Calculated properties

LAK ΔSCF on r2SCAN geometries run on amorphous In-Ga-O with In:Ga = 1:2, O atom (of a hydroxyl; neighbours Ga at 1.97 Å (which has 4 O), Ga at 1.98 Å (5 O), In at 2.42 Å (6 O); H at 0.998 Å; 1.0 Å from the defect) at interstitial H (charge -1; as a hydroxyl; nearest metals Ga at 2.3 Å, Ga at 2.5 Å, Ga at 2.5 Å, Ga at 2.6 Å and In at 3.0 Å) (remark: a learned potential made the glass; metals trap two of the electrons, and in HSE06 such forms are almost never as stable as charge +1; includes a lasting rearrangement of the glass; without the cell's charged background, about 0.2 eV higher per unit of positive charge) finished: O 1s core-level shift (CLS) from the mean O binding energy in the pristine film = 2.26 eV
HSE06 ΔSCF on r2SCAN+rVV10 geometries run on α-cristobalite SiO2(101) slab with single (Q3) silanols at a coverage of 4.9 nm⁻², O atom (in a molecule with no bond to the surface; bonded to C; one of 2 alike) of intact adsorbed RuCpEt(CO)2, adsorbate coverage of 0.61 per nm² (remark: not checked against measurements) finished: core-level O 1s binding-energy shift (relative to O bonded to C in gaseous RuCpEt(CO)2) = 0.26 eV
r2SCAN ΔSCF run on amorphous In-Ga-Zn-O (In:Ga:Zn = 1:3:2), hydroxyl's O at interstitial H (charge +1) (remark: a learned potential made the glass; without the cell's charged background, about 0.2 eV higher per unit of positive charge; some sites include a lasting rearrangement of the glass) finished: O 1s core-level shift (CLS) averaged over 35 sites and referenced to the mean O binding energy in the defect-free film = 1.43 eV, O 1s core-level binding energy shift relative to the O average in the defect-free film (minimum over 35 sites) = 0.58 eV, O 1s core-level binding energy shift relative to the O average in the defect-free film (maximum over 35 sites) = 2.30 eV, average O 1s binding energy shift of the 3 O atoms coordinated by 2 Ga, with respect to the O average in the defect-free film = 1.82 eV, O 1s core-level shift (CLS) from the mean O 1s binding energy of the defect-free film, averaged over the 5 sites with 1 Ga and 1 Zn nearest neighbours = 1.38 eV, O 1s core-level shift (CLS) from the mean O 1s binding energy of the defect-free film, averaged over the 3 sites with 1 Ga and 2 Zn nearest neighbours = 1.81 eV
LAK ΔSCF on r2SCAN geometries run on glassy Ga2O3, O atom (neighbours Ga at 1.82 Å (which has 4 O), Ga at 1.87 Å (4 O), Ga at 2.11 Å (6 O)), non-defective cell, melt-quench realization 5 (remark: not checked against measurements; a learned potential made the glass) finished: O 1s core-level shift (CLS) from the mean O binding energy in the pristine film = 0.20 eV